Computed values

HSE predicts that K substituting for Rb in RbCaF3 (P4/mbm) (1 in 6) has a calculated maximum gap around the Fermi energy of 8.750 eV and a calculated electronic gap between occupied and empty levels of 8.750 eV. When undoped RbCaF3 (perovskite, Pm-3m) is measured, the band gap is 10.8 eV (impurity luminescence excitation spectrum). HSE gives Ti$_{6}$MnP$_{2}$(10$\bar{1}$0) surface (P$\bar{6}$2m) (5.9 Å thick) a calculated band gap E$_{g}$ of 0.00 eV. TASK predicts that $\mathrm{Re_{Fe}}$ in FePt$_{3}$ (P4/mmm) (site fraction 1/8) has a density of states within about 0.4 eV of the Fermi energy of 0.705 states/eV per atom, a spin polarisation in the vicinity of the Fermi level of -8.75 %, a total magnetization of the cell of 4.799 μ_B and a maximum local spin moment of 3.706 μ_B. r²SCAN gives TaNbMoMn(110) surface (F$\bar{4}$3m) (11.0 Å thick) an E$_{vac}$ − E$_{F}$ of 4.64 eV. GGA-PBEsol predicts that the (11-20) surface of CoPt2Pd (R-3m) (4.1 Å film) has a density of states within about 0.2 eV of the Fermi energy of 1.506 states/eV per atom, a spin polarisation in the vicinity of the Fermi level of -61.34 % and a maximum local spin moment of 2.160 μ_B. HSE gives Al$_{5}$Ga$_{3}$Sb$_{4}$As$_{4}$ (Cm) a ΔH$_{f}$ of -0.21 eV atom⁻¹. HISS predicts that $\mathrm{Mg_{In}}$ (site 2 of 2) in ScIn$_{2}$N$_{3}$ (Cc) (site fraction 1/12) (remark: doubtful) has a total magnetization of the cell of 1 μ_B. PET-MAD-S 1.6 (machine-learned potential) predicts that cubic LiI(110) surface (10.5 Å thick) has a specific surface energy of 0.23 J/m2. r²SCAN predicts that PdNiSn$_{2}$ (P$\bar{3}$m1) has a density of states within about 0.2 eV of the Fermi energy of 0.481 states/eV per atom and a mean carrier speed at the Fermi energy of 7.646 10⁵ m/s. GGA-PBEsol predicts that a (110) film of CrAl (about 11 Å thick) (remark: doubtful) has an E$_{vac}$ − E$_{F}$ of 4.25 eV. mBEEF predicts that $\mathrm{V_{Sc}}^{0}$ (site 3 of 3) in Y$_{2}$Sc$_{3}$InN$_{6}$ (C2) (36-atom supercell, referenced to the pure elements) (remark: doubtful: it includes the strain energy of another functional's geometry) has a defect formation energy of 9.40 eV. r²SCAN gives $\mathrm{Ti_{Al}}^{0}$ in TiIrCuAl (F$\bar{4}$3m) (32-atom supercell, referenced to the pure elements) a defect formation energy of 0.54 eV. r²SCAN gives La3Pd5Si (C2/m) a lattice parameter a of 10.72 Å, a b of 13.20 Å and a lattice parameter c of 7.485 Å. r²SCAN predicts that Lu$_{5}$Sn$_{3}$O (Fmmm) has a density of states within about 0.4 eV of the Fermi energy of 0.537 states/eV per atom. TASK predicts that SrPdSb(100) surface (I4$_{1}$md) (6.7 Å thick) (remark: doubtful) has a density of states within about 0.2 eV of the Fermi energy of 0.638 states/eV per atom. GGA-PBEsol gives BaMnN$_{3}$ (Cmcm) (remark: without LO-TO splitting) a top zone-centre optical mode of 1365 1/cm.